Calculated properties

r²SCAN+rVV10 gives S substituting for Cl (2-fold site) in TaOCl2Br in C2/m (1 in 12) a ΔE_sub of 2.38 eV.
r²SCAN+rVV10 predicts that substitutional manganese on the nickel site (next to 12 Ni) in Ni₃Fe in P4/mmm, #123 (1 in 24) (remark: doubtful: it includes the strain energy of another functional's geometry) has a ΔE_sub of -0.79 eV.
DFT-LDA gives substitutional selenium on the germanium site in MgGeAs₂ in I4̄2d, #122 (1 in 8) (remark: doubtful: it includes the strain energy of another functional's geometry) a ΔE_sub of 1.73 eV.
HSE predicts that substitutional tantalum on the hafnium site in ordered HfAs₀.₅P₀.₅ in R3̄m, #166 (1 in 32) has a ΔE_sub of 1.55 eV.
MS-B86bl predicts that substitutional chlorine on the sulfur site in Hg₂ZnSTe₂ in I4̄m2, #119 (1 in 5) (remark: doubtful: it includes the strain energy of another functional's geometry) has a ΔE_sub of -0.31 eV.
r²SCAN predicts that Cu substituting for Mn in Heusler Co2MnGa in Fm-3m (1 in 8) has a ΔE_sub of 0.83 eV.
HSE predicts that As substituting for N in MnCN2 in R-3m (1 in 16) (remark: doubtful: it includes the strain energy of another functional's geometry) has a ΔE_sub of 3.51 eV.
GAM predicts that substitutional niobium on the tantalum site in TaO₂F in Imma, #74 (1 in 8) (remark: doubtful: it includes the strain energy of another functional's geometry) has a ΔE_sub of 0.55 eV.